rupture of the Si–N bond of SiF₃-N(SiH₃)₂ (a molecular model of silicon nitride) by a water molecule aided by the H₂PO₄⁻ anion under aqueous conditions, plus 3 explicit H2O, etchant conc. 1 M, proceeding associatively by LC-ωPBE-D3(BJ)/SMD//B3LYP-D4 (remark: this method missed its lab check; the change with temperature is unreliable; another path, with a much lower barrier, may be taken instead; ωB97M-V's Si-N barriers are far below those from measured etch rates) => base-10 logarithm of the per-bond Eyring rate in s⁻¹ at 80 °C and an etchant concentration of 1 mol L⁻¹ 5.3, base-10 logarithm of the per-bond Eyring rate in s⁻¹ at 160 °C and an etchant concentration of 1 mol L⁻¹ 5.5
aqueous cleavage of the Si-O bond of Si(OH)2-O in the ring Si(OH)2O(Si(OH)2O)2 (a cluster model of strained SiO2) by OH⁻, plus 3 explicit H2O, etchant conc. 1 M, proceeding associatively by PBE0-D3(BJ)/SMD//B3LYP-D4 (remark: this method missed its lab check; the change with temperature is unreliable) => base-10 logarithm of the per-bond Eyring rate in s⁻¹ at 80 °C and an etchant concentration of 1 mol L⁻¹ 3.9
Si–N bond-breaking reaction between OH⁻ and a cluster mimicking silicon nitride (Si(OH)₃-N(SiH₃)₂) under aqueous conditions, plus 3 explicit H2O, etchant conc. 1 M, proceeding associatively by r²SCAN-D4/SMD//B3LYP-D4 (remark: this method missed its lab check; the change with temperature is unreliable; ωB97M-V's Si-N barriers are far below those from measured etch rates) => base-10 logarithm of the per-bond Eyring rate in s⁻¹ at 80 °C and an etchant concentration of 1 mol L⁻¹ 2.2
aqueous cleavage of the Si-O bond of SiH-O at a corner of the cage Si4O6, whose other corners bear H (a cluster model of hydrogen silsesquioxane) by water, extra explicit H2O: 3, medium: pure water, mechanism: associative by PBE0-D3(BJ)/SMD//B3LYP-D4 (remark: this method missed its lab check; the change with temperature is unreliable) => log10 of the Eyring rate constant per bond (s⁻¹) in pure water at 80 °C 4.6, log10 of the Eyring rate constant per bond (s⁻¹) in pure water at 160 °C 4.6
HF-facilitated splitting of the Si–N linkage of SiF₃-N(SiH₃)₂ (a molecular model of silicon nitride) by water in aqueous media, plus 3 explicit H2O, etchant conc. 1 M, proceeding associatively by LC-ωPBE-D3(BJ)/SMD//B3LYP-D4 (remark: this method missed its lab check; the change with temperature is unreliable; a structure keeps a stray imaginary mode; ωB97M-V's Si-N barriers are far below those from measured etch rates) => base-10 logarithm of the per-bond Eyring rate in s⁻¹ at 80 °C and an etchant concentration of 1 mol L⁻¹ 2.2
aqueous oxidation of the Si-H bond of Si(AsH2)(SiH3)(OH)-H (a cluster model of silicon with arsenic) by peracetic acid, 3 extra explicit waters, c(etchant) = 1 mol/L, oxidation in one step by r²SCAN-D4/SMD//B3LYP-D4 (remark: this method missed its lab check; the change with temperature is unreliable) => base-10 logarithm of the per-bond Eyring rate in s⁻¹ at 80 °C and an etchant concentration of 1 mol L⁻¹ 2.2
the aqueous cleavage of the B-O bond of B(OH)2-OSi(OH)3 (a cluster model of borosilicate glass) by F⁻ with NH4⁺, 3 further explicit waters, etchant at 1 mol/L, its parts already together, associative path by ωB97M-V/C-PCM//B3LYP-D4 (remark: this method missed its lab check; the change with temperature is unreliable) => log10(k_Eyring/s⁻¹) per bond at 80 °C with 1 mol/L pre-associated etchant 3.2
combined attack of HF and H₃O⁺ on a ScF₂(H₂O)-OSc(OH)₂(H₂O) cluster representing Sc₂O₃ with Sc–O bond rupture in aqueous medium, 1 M pre-complexed etchant, +3 explicit H2O, new metal-ligand bond forms first by r²SCAN-D4/SMD//B3LYP-D4 (remark: this method missed its lab check; the change with temperature is unreliable; the metal has fewer neighbors than in many solids, so may react far more easily than its film; the metal may hold too few waters; ωB97M-V's barriers on metals are below measured ones; forms with a further bridge, which can be much lower, were left out) => log10(k_Eyring/s⁻¹) per bond at 80 °C with 1 mol/L pre-associated etchant 6.3
attack of NH₃(aq) that breaks the Si–N bond of Si(NH₂)₃-N(SiH₃)₂ (a cluster representing silicon nitride), plus 3 explicit H2O, etchant conc. 1 M, proceeding associatively by LC-ωPBE-D3(BJ)/SMD//B3LYP-D4 (remark: this method missed its lab check; the change with temperature is unreliable; ωB97M-V's Si-N barriers are far below those from measured etch rates) => base-10 logarithm of the per-bond Eyring rate in s⁻¹ at 80 °C and an etchant concentration of 1 mol L⁻¹ -6.5
Y-O hydrolysis step in acidic wet etching of Y₂O₃ (modeled by the Y(OH)F(H₂O)-OY(OH)₂(H₂O) cluster) with aqueous H₃O⁺, hydrolysis in 1 M etchant with 3 extra explicit solvent waters by ωB97M-V/C-PCM//B3LYP-D4 (remark: this method missed its lab check; the change with temperature is unreliable; the metal has fewer neighbors than in many solids, so may react far more easily than its film; the metal may hold too few waters; ωB97M-V's barriers on metals are below measured ones; forms with a further bridge, which can be much lower, were left out) => base-10 logarithm of the per-bond Eyring rate in s⁻¹ at 80 °C and an etchant concentration of 1 mol L⁻¹ 4.6, base-10 logarithm of the per-bond Eyring rate in s⁻¹ at 160 °C and an etchant concentration of 1 mol L⁻¹ 5.9
the aqueous cleavage of the Si-N bond of Si(NHSiH3)(OSiH3)(OH)-NHSiH3 (a cluster model of silicon oxynitride) by water (helped by H3PO4), 3 further explicit waters, etchant at 1 mol/L, associative path by ωB97M-V/C-PCM//B3LYP-D4 (remark: this method missed its lab check; the change with temperature is unreliable; ωB97M-V's Si-N barriers are far below those from measured etch rates) => base-10 logarithm of the per-bond Eyring rate in s⁻¹ at 80 °C and an etchant concentration of 1 mol L⁻¹ 2.7, base-10 logarithm of the per-bond Eyring rate in s⁻¹ at 160 °C and an etchant concentration of 1 mol L⁻¹ 2.5
the aqueous cleavage of the Ga-O bond of Ga(OH)2(H2O)-OGa(OH)2(H2O) (a cluster model of Ga2O3) by two HF, 3 further explicit waters, etchant at 1 mol/L, its parts already together, a path on which the metal first binds the new group by PBE0-D3(BJ)/SMD//B3LYP-D4 (remark: this method missed its lab check; the change with temperature is unreliable; the metal has fewer neighbors than in many solids, so may react far more easily than its film; the metal may hold too few waters; ωB97M-V's barriers on metals are below measured ones; forms with a further bridge, which can be much lower, were left out) => log10(k_Eyring/s⁻¹) per bond at 80 °C with 1 mol/L pre-associated etchant 6.4
the aqueous cleavage of the Ge-H bond of GeH2(SiH3)-H (a cluster model of SiGe) by F⁻, 3 further explicit waters, etchant at 1 mol/L, direct path with no adduct by r²SCAN-D4/SMD//B3LYP-D4 (remark: this method missed its lab check; the change with temperature is unreliable; ωB97M-V's barriers for Ge and SiGe are far above those from measured etch rates) => base-10 logarithm of the per-bond Eyring rate in s⁻¹ at 80 °C and an etchant concentration of 1 mol L⁻¹ -12.7
aqueous cleavage of the Si-O bond of Si(OH)2-O in the ring Si(OH)2O(Si(OH)2O) (a cluster model of strained SiO2) by H3PO4, plus 3 explicit H2O, etchant conc. 1 M, proceeding associatively by LC-ωPBE-D3(BJ)/SMD//B3LYP-D4 (remark: this method missed its lab check; the change with temperature is unreliable) => base-10 logarithm of the per-bond Eyring rate in s⁻¹ at 80 °C and an etchant concentration of 1 mol L⁻¹ 8.4, base-10 logarithm of the per-bond Eyring rate in s⁻¹ at 160 °C and an etchant concentration of 1 mol L⁻¹ 7.4
the aqueous cleavage of the Ge-O bond of GeCl2(OH)-OGeH3 (a cluster model of GeO2) by water, 3 further explicit waters, in pure water, associative path by r²SCAN-D4/SMD//B3LYP-D4 (remark: this method missed its lab check; the change with temperature is unreliable) => log10 of the Eyring rate constant per bond (s⁻¹) in pure water at 80 °C 7.4, log10 of the Eyring rate constant per bond (s⁻¹) in pure water at 160 °C 6.9
attack of HF(aq) that breaks the Si–N bond of Si(NHSiH₃)₃-NH₂ (a cluster representing silicon nitride), plus 3 explicit H2O, etchant conc. 1 M, proceeding associatively by DLPNO-CCSD(T)/CBS//B3LYP-D4 plus ωB97M-V/SMD solvation (remark: this method missed its lab check; the change with temperature is unreliable; ωB97M-V's Si-N barriers are far below those from measured etch rates) => base-10 logarithm of the per-bond Eyring rate in s⁻¹ at 80 °C and an etchant concentration of 1 mol L⁻¹ 7.9
Si–Si bond hydrolysis by liquid water at the (100)-like SiH(OH)-Si edge site of the H-terminated Si10 cage cluster, in neat water with 3 additional explicit waters, direct route without adduct formation by r²SCAN-D4/SMD//B3LYP-D4 (remark: this method missed its lab check; the change with temperature is unreliable) => log10 of the Eyring rate constant per bond (s⁻¹) in pure water at 80 °C 0.9, log10 of the Eyring rate constant per bond (s⁻¹) in pure water at 160 °C 1.4
Si(NH₂)₂F-NHSiH₃ + H₃O⁺ acid hydrolysis reaction in water (Si–N cleavage, silicon nitride cluster model), plus 4 explicit H2O, etchant conc. 1 M, proceeding associatively by PBE0-D3(BJ)/SMD//B3LYP-D4 (remark: this method missed its lab check; the change with temperature is unreliable; probably overstates the barrier, as another protonated group would leave first; ωB97M-V's Si-N barriers are far below those from measured etch rates) => base-10 logarithm of the per-bond Eyring rate in s⁻¹ at 80 °C and an etchant concentration of 1 mol L⁻¹ 8.5, base-10 logarithm of the per-bond Eyring rate in s⁻¹ at 160 °C and an etchant concentration of 1 mol L⁻¹ 8.1
aqueous-phase peroxyacetic acid oxidation of the Si-H bond in a Si(GeH₃)₃-H cluster representing SiGe, 3 extra explicit waters, c(etchant) = 1 mol/L, oxidation in one step by r²SCAN-D4/SMD//B3LYP-D4 (remark: this method missed its lab check; the change with temperature is unreliable; B3LYP-D4 and ωB97M-V disagree, so the saddle may be misplaced) => base-10 logarithm of the per-bond Eyring rate in s⁻¹ at 80 °C and an etchant concentration of 1 mol L⁻¹ 0.4
the aqueous cleavage of the Si-Cl bond of SiCl2(OH)-Cl by water, 3 further explicit waters, in pure water, associative path by LC-ωPBE-D3(BJ)/SMD//B3LYP-D4 (remark: this method missed its lab check; the change with temperature is unreliable) => log10 of the Eyring rate constant per bond (s⁻¹) in pure water at 80 °C 5.7, log10 of the Eyring rate constant per bond (s⁻¹) in pure water at 160 °C 5.7
cleavage of the Si–N bond in the silicon nitride model cluster Si(NHSiH₃)₂(OH)-NHSiH₃ by aqueous OH⁻ in the presence of N(CH₃)₄⁺, extra explicit H2O: 3, etchant: 1 mol/L, preassociated, mechanism: associative by r²SCAN-D4/SMD//B3LYP-D4 (remark: this method missed its lab check; the change with temperature is unreliable; ωB97M-V's Si-N barriers are far below those from measured etch rates) => log10(k_Eyring/s⁻¹) per bond at 80 °C with 1 mol/L pre-associated etchant 4.1
aqueous-phase scission of the germanium–oxygen bond in Ge(OH)₃-OGeH₃ (a molecular model for GeO₂) by the HF₂⁻ ion, plus 3 explicit H2O, etchant conc. 1 M, proceeding associatively by PBE0-D3(BJ)/SMD//B3LYP-D4 (remark: this method missed its lab check; the change with temperature is unreliable) => base-10 logarithm of the per-bond Eyring rate in s⁻¹ at 80 °C and an etchant concentration of 1 mol L⁻¹ 4.9
aqueous cleavage of the B-O bond of [BF3-OH]⁻ by HF with H3O⁺, direct reaction with 1 M pre-associated etchant without forming an adduct, 3 extra explicit solvent waters by DLPNO-CCSD(T)/CBS//B3LYP-D4 plus ωB97M-V/SMD solvation (remark: this method missed its lab check; the change with temperature is unreliable) => log10(k_Eyring/s⁻¹) per bond at 80 °C with 1 mol/L pre-associated etchant 1.9
the aqueous cleavage of the Si-N bond of Si(NH2)2F-NHSiH3 (a cluster model of silicon nitride) by water (helped by NH3), 3 further explicit waters, etchant at 1 mol/L, associative path by PBE0-D3(BJ)/SMD//B3LYP-D4 (remark: this method missed its lab check; the change with temperature is unreliable; probably overstates the barrier, as another protonated group would leave first; another path, with a much lower barrier, may be taken instead; ωB97M-V's Si-N barriers are far below those from measured etch rates) => base-10 logarithm of the per-bond Eyring rate in s⁻¹ at 80 °C and an etchant concentration of 1 mol L⁻¹ 4.3